With DFT (r2SCAN), we obtain for SnPtZr6 in Pm-3 a states at the Fermi level of 1.08 per eV per atom. With DFT (r2SCAN), we obtain for Sc3O4I in Cmcm an electron density of states mass of 2.3 m_e, an effective density of conduction states at 300 K of 8.7e+19 per cm³, a distance to the next conduction band of 0.04 eV, a hole mass of 1.5 m_e, a hole density of states mass of 4.0 m_e and an effective density of valence states at 300 K of 2e+20 per cm³. With DFT (r2SCAN), we obtain for ordered Mg0.5Zn0.5Au2Al in R-3m a unscreened plasma energy of free electrons of 8.07 eV, a least unscreened plasma energy over polarisations of 8.01 eV, a lowest plasmon of 12.10 eV, a plasmonic quality −ε1/ε2 at 633 nm of 0.87, a sunlight absorbed by an opaque piece of 19 % and a daylight through a 10 nm film of 15 %. With r2SCAN+rVV10, we obtain for ordered Mg0.5Hg0.5Se in Pna2_1 a bulk over shear modulus of 3.61, a longitudinal sound speed of 3.48 km/s, a transverse sound speed of 1.57 km/s, a mean sound speed of 1.77 km/s, a Debye temperature of 174 K and a minimum lattice thermal conductivity of 0.40 W/(m K). With hybrid DFT (HSE06), we obtain for Na3C2O6 in Pnnm a calculated gap of one spin of 7.36 eV. With r2SCAN+rVV10, we obtain for MnNa2Te2 in Ibam a formation energy of -0.93 eV/atom. With DFT (r2SCAN), we obtain for RhBa4O6 in R-3c an electrons per atom (filled shells, Ba 5p) of 5.8, a band centre from the valence band top (filled shells, Ba 5p) of -11.77 eV, an electrons per atom (filled shells, Rh 4d) of 7.1, a band centre from the valence band top (filled shells, Rh 4d) of -3.20 eV, an electrons per atom (filled shells, O 2p) of 5.2 and a band centre from the valence band top (filled shells, O 2p) of -2.47 eV. Calculations on SnZn2Ir2RhY3 in Amm2 with DFT (r2SCAN) yield a mean Bader basin volume (Y) of 14.8 Å³, a mean Bader basin volume (Rh) of 22.4 Å³, a mean Bader basin volume (Ir) of 27.9 Å³, a mean Bader basin volume (Zn) of 16.6 Å³ and a mean Bader basin volume (Sn) of 21.3 Å³. With DFT (r2SCAN), we obtain for Pt5Fe4Mg in P4/mmm a states at Fermi level with spin-orbit coupling of 0.57 per eV per atom and a cohesive energy with spin-orbit coupling of 5.00 eV/atom. With DFT (r2SCAN), we obtain for Ta2YbB6 in P6/mmm a resistivity times mean free path along worst axis of 30.1 ×10⁻¹⁶ Ω m². Calculations on MgYCsS3 in Cmcm with r2SCAN+rVV10 yield a nearest neighbours (Mg–S) of 2.39 Å, a nearest neighbours (Y–S) of 2.76 Å and a nearest neighbours (Cs–S) of 3.53 Å. With r2SCAN+rVV10, we obtain for MoMgPoO6 in P2_12_12 a mean Bader charge (Mg) of 1.77 e, a mean Bader charge (Mo) of 2.74 e, a mean Bader charge (Po) of 2.45 e and a mean Bader charge (O) of -1.16 e. With r2SCAN+U, we obtain for TlCeSn2Br8 in P2/m an electrons per atom (filled shells, Sn 5s) of 2.0, a band centre from the valence band top (filled shells, Sn 5s) of -5.20 eV, an electrons per atom (filled shells, Sn 5p) of 1.4, an electrons per atom (filled shells, Br 4p) of 5.4 and a band centre from the valence band top (filled shells, Br 4p) of -2.23 eV. With DFT (r2SCAN), we obtain for CuMoTiHf in P4mm a volume of 16.3 Å³/atom. Calculations on Ag2YbSe2 in P-3m1 with DFT (r2SCAN) yield a volume of 22.9 Å³/atom. Calculations on CuHg2GaTe4 in I-42m with r2SCAN+rVV10 yield a mean Bader basin volume (Cu) of 17.4 Å³, a mean Bader basin volume (Hg) of 29.1 Å³, a mean Bader basin volume (Ga) of 18.7 Å³ and a mean Bader basin volume (Te) of 37.7 Å³. With DFT (r2SCAN), we obtain for Sr2GeAsN in P2_1/m a gap slope with pressure of 1.9 meV/GPa, a calculated gap slope with log volume of -0.10 eV, a calculated least direct gap slope with log volume of -0.37 eV and a hydrostatic bulk modulus of 50.6 GPa. With DFT (r2SCAN), we obtain for Zr3Fe2Zn3 in P-62m an absorption of a small sphere in water (400 to 700 nm) of 15 μm²/μm³ and an absorption of a small sphere in water (700 to 1350 nm) of 4.3 μm²/μm³. Calculations on In3Zn2La3 in Immm with DFT (r2SCAN) yield a resistivity times mean free path along worst axis of 40.8 ×10⁻¹⁶ Ω m². With DFT (r2SCAN), we obtain for LaMg6Sn6 in Immm a resistivity times mean free path along worst axis of 36.2 ×10⁻¹⁶ Ω m². With DFT (r2SCAN), we obtain for In5Co2Nb4 in P2/m a largest spin moment within a sphere of 1.20 μB. Calculations on K3HBr2 in P-3m1 with r2SCAN+rVV10 shifted to the HSE06 gap yield a refractive index at long wavelengths of 1.61, an electronic permittivity of 2.59, a refractive index at 589 nm of 1.64, a birefringence at long wavelengths of 0.006, a birefringence at 589 nm of 0.006 and a Abbe number of 29. With r2SCAN+rVV10, we obtain for AlBa in P6_3/mmc a states at the Fermi level per eV per atom of its element (Ba 5d) of 0.34 and a states at the Fermi level per eV per atom of its element (Al 3p) of 0.18. Calculations on AgCsTeS3 in P2_1/c with r2SCAN+rVV10 yield a hole mass (along c) of 0.82 m_e, a hole mass (along b) of 1.9 m_e and a hole mass (normal to the bc plane) of 10 m_e.